Si(111), with one Cl on each top Si atom, then modified (Cl replaced by F: 7.8 per nm²), recoil ejection of F from the surface, kick along the outward normal to the F atom, which has 1 F-Si bond to the surface and is outermost, 1.15 nm² cell at 0 K, one trajectory after a recoil of 6.741 eV / r2SCAN molecular dynamics / force pulling the F back (at 6.85 fs): 4.35 eV/Å / force pulling the F back (at 15.34 fs): 3.19 eV/Å / force pulling the F back (at 26.68 fs): 1.81 eV/Å / force pulling the F back (at 39.22 fs): 1.03 eV/Å / force pulling the F back (at 58.15 fs): 0.39 eV/Å